- Sc2Pt2Ga3Al [Cm, #8]: DFT-PBEsol Debye temperature from elastic wave velocities 331.7 K
- Zr8C3N2 [C2/m]: DFT-PBEsol Debye temperature from elastic wave velocities 519.1 K
- PtAgGa2 [Pmc2_1, #26]: DFT-PBEsol Debye temperature from elastic wave velocities 249.7 K
- Pd13Sn2 [P-1, #2]: DFT-PBEsol Debye temperature from elastic wave velocities 288.8 K
- Na2HgF4 [C2/m, #12]: DFT-PBEsol Debye temperature from elastic wave velocities 230.9 K
- La2YLuO4Te2 [Amm2]: DFT-HSE06 Debye temperature from elastic wave velocities 249.2 K
- HfTaGe [Pnma, #62]: MACE-MPA-0 (machine-learned potential) Debye temperature from elastic wave velocities 333.2 K
- ordered Mo0.25W0.75 [Fm-3m, #225]: EAM (force field) Debye temperature from elastic wave velocities 389.6 K
- BaSr2CaSb2O [I4mm, #107]: MACE-MPA-0 (machine-learned potential) Debye temperature from elastic wave velocities 227.8 K
- CuAg4Al4 [I4/mmm, #139]: PET-OMat-S (machine-learned potential) Debye temperature from elastic wave velocities 248.1 K
- Hg3PbTe4 [Pm-3m, #221]: PET-OMat-S (machine-learned potential) Debye temperature from elastic wave velocities 134.9 K
- LaAu2ZnAl [F222, #22]: DFT-PBEsol Debye temperature from elastic wave velocities 139.7 K
- Al3B2P5 [Imm2]: DFT-r2SCAN Debye temperature from elastic wave velocities 692.7 K
- LaYO2Te [I4mm]: DFT-PBEsol Debye temperature from elastic wave velocities 290.1 K
- ScNi8P2 [C2/m]: DFT-PBEsol Debye temperature from elastic wave velocities 469.1 K
- NbTa8 [I4/mmm]: DFT-PBEsol Debye temperature from elastic wave velocities 259.4 K
- Sc2Ru3In [Cmmm, #65]: DFT-PBEsol Debye temperature from elastic wave velocities 370.5 K
- Zr2PtNi [Pmn21]: DFT-r2SCAN Debye temperature from elastic wave velocities 261.9 K
- TiSnSi2O8 [Pmmm, #47]: rigid-ion Morse (force field) Debye temperature from elastic wave velocities 693.1 K
- Be2Si2As3P [Pm, #6]: DFT-r2SCAN Debye temperature from elastic wave velocities 512.9 K
- Sr2GeS4 [Fddd, #70]: PET-OMat-S (machine-learned potential) Debye temperature from elastic wave velocities 280.9 K
- Ba2SrCaS4 [Cmmm, #65]: DFT-HSE06 Debye temperature from elastic wave velocities 302.7 K
- La4SbSe2S [Imma, #74]: DFT-PBEsol Debye temperature from elastic wave velocities 263.6 K
- Al2Se2Te [Immm, #71]: DFT-PBEsol Debye temperature from elastic wave velocities 290.0 K
- K2Mg2CuAgSe4 [P-1]: DFT-PBEsol Debye temperature from elastic wave velocities 139.7 K
- Ba3HfTiMnO9 [P3m1, #156]: PET-OMat-S (machine-learned potential) Debye temperature from elastic wave velocities 528.1 K
- CaNi2In2 [C2/m]: DFT-PBEsol Debye temperature from elastic wave velocities 250.0 K
- BaPtGaPbGe [Aem2, #39]: PET-OMAD-S (machine-learned potential) Debye temperature from elastic wave velocities 199.9 K
- RbKH2I4 [I422, #97]: DFT-HSE06 Debye temperature from elastic wave velocities 110.0 K
- ordered SrS0.2Se0.8 [I4/mmm, #139]: DFT-PBEsol Debye temperature from elastic wave velocities 278.2 K
- HfTiNi2 [R-3m]: DFT-PBEsol Debye temperature from elastic wave velocities 320.1 K
- B5As3Sb2 [C2, #5]: PET-MAD-S 1.6 (machine-learned potential) Debye temperature from elastic wave velocities 565.2 K